Calculated properties

Compound & Symmetry & Case & Theory & Result & lab value \\
\hline
Lu2Zn6Th2O6S7 & Amm2, #38 & neutral oxygen vacancy (V_O) & DFT (r2SCAN) & change of the net moment by a vacancy 0.00 μB & - \\
In2AlN3 & Cmc21, #36 & - & DFT (r2SCAN) & volume 13.6 Å³/atom & - \\
Ba3SrHf4O12 & I4/mmm, #139 & - & r2SCAN, an upper bound & depth of the polar well 0.0 meV per atom; barrier to reversing the polarisation 0.0 meV per atom & - \\
Be2GeSiP4 & I-4, #82 & - & r2SCAN+rVV10 & net moment 0.00 μB/atom & - \\
Li3Cd2SbO6 & C2/m, #12 & - & DFT (r2SCAN) & volume 10.9 Å³/atom & - \\
Na3AsTe3 & P213, #198 & - & r2SCAN+rVV10 & theoretical band gap 1.56 eV & - \\
Zr14O3N13 & Pm, #6 & - & DFT-PBEsol & density 7.06 g/cm³; energy above competing phases 68 meV/atom; states at Fermi level 0.18 per eV per atom & - \\
Li3TaSe4 & I-43m, #217 & - & the study of doping limits (r2SCAN, against HSE06's band edges) & p-type doping limit above the valence-band top 0.29 eV; n-type doping limit below the conduction-band bottom 0.57 eV; lower doping limit 0.29 eV & - \\
LiIn2Al2As3Te2 & I-4m2 & - & r2SCAN+rVV10 & net moment 0.00 μB/atom & - \\
NaLiHgSiS4 & I-4 & - & hybrid DFT (HSE06) & theoretical band gap 3.27 eV & - \\
NiCu2 & Immm, #71 & - & RPBE & adsorption energy of H less that of OH by RPBE -0.60 eV & - \\
Cu16ZnGa6ZrB8S32 & P1, #1 & - & r2SCANh & theoretical band gap with spin-orbit coupling 1.33 eV; density 4.27 g/cm³; energy above competing phases 36 meV/atom & - \\
WMoO6 & P21/m & - & hybrid DFT (HSE06) & theoretical band gap 2.71 eV & - \\
TaNb2O4(PO4)2F & P21/c & interstitial H & the study of a defect in HSE06 (with r2SCAN+rVV10's lattice and size correction) & interstitial hydrogen's donor level below the conduction-band bottom, by HSE06 0.37 eV; defect's deepest level by HSE06, from the nearer band edge 0.37 eV; formation energy of interstitial H⁺ at the valence-band top, from H2 gas, by HSE06 -2.90 eV & - \\
Ca3C18F2 & P3m1 & - & r2SCAN+rVV10 & shear modulus 95 GPa; Young's modulus 235 GPa & - \\
Sr2CaSbBO3 & P63/mmc & - & hybrid DFT (HSE06) & theoretical band gap 2.99 eV & - \\
Ba2P & P63/mmc, #194 & - & r2SCAN+rVV10 & volume 48.4 Å³/atom & - \\
Cd4Ta2O9 & Cc & (310) surface & DFT (r2SCAN) & surface energy 1.02 J/m2 & - \\
zinc-blende GeSi & F-43m & (110) surface, sites: 1 & RPA, on RPBE's structures & adsorption energy of CO in the RPA -0.55 eV & - \\
Mg8Mo16PoO55 & P1, #1 & - & hybrid DFT (HSE06) & density 3.57 g/cm³ & - \\
Pd4Zn3Al & P4/mmm, #123 & - & DFT (r2SCAN) & density 9.62 g/cm³; energy above competing phases 8 meV/atom; cohesive energy 3.71 eV/atom; states at Fermi level 0.27 per eV per atom & - \\
TaNi5PdTe2 & C2/m & - & DFT (r2SCAN) & volume 15.7 Å³/atom & - \\
K2TaNbO6 & Cm, #8 & - & hybrid DFT (HSE06) & theoretical band gap 3.57 eV & KTa0.5Nb0.5O3 (alloy): band gap 3.6 eV \\
InPSe2S2 & C2, #5 & - & HSE06+D3 & theoretical band gap 2.68 eV & - \\